Au substituting for Ni (site 1 of 2) in Zr2Ni2P3 (P-1) (1 in 8) was studied in r2SCAN, where its substitution energy equals 1.85 eV.
Within LDA, a C-on-N substitution (C(N)) (site 3 of 3) in tetragonal In4AlN5 (I-4m2) (1 in 25) is found to have a total spin moment per cell of 0.998 μB and a maximum spin magnetic moment on a single atom of 0.415 μB.
Within HSE06, the tetragonal NaAg4Cl5(100) surface (I4/mmm) (5.8 Å film) (remark: doubtful: the cells may differ in a second way, such as a distortion that only some of them made, so their differences needn't come from the stated change) is found to have a theoretical smallest direct gap of 2.710 eV.
A neutral Ba monovacancy (V(Ba)) in cubic Ba2YHfO6 (Fm-3m) (40-atom cell) was studied in r2SCAN+rVV10, where its near-Fermi-level density of states (DOS, window half-width ≈ 0.4 eV) equals 0.916 states/eV per atom.
Within r2SCAN+D3(BJ)-ATM, S substituting for I in NbSe2IBr (P-1) (1 in 6) is found to have a total spin moment per cell of 1 μB and a maximum spin magnetic moment on a single atom of 0.498 μB.
Within GAM, the (11-20) surface of CoPd3 (R-3m) (4.0 Å film) is found to have a near-Fermi-level density of states (DOS, window half-width ≈ 0.2 eV) of 1.538 states/eV per atom, a spin polarisation of the electronic states near the Fermi level of -72.79 % and a maximum spin magnetic moment on a single atom of 2.207 μB.
Within HSE12, a neutral O monovacancy (V(O)) (site 2 of 2) in rhombohedral PtNiPb2O6 (R3) (40-atom cell) (remark: not the ground state) is found to have a total spin moment per cell of 8 μB and a maximum spin magnetic moment on a single atom of 1.767 μB.
Within PBEsol, a (100) slab of IrNi4 (about 8 Å thick ({310} on the underlying cubic axes), with Fe for the outermost Ni) is found to have a net spin moment of 0.90 μ_B/atom.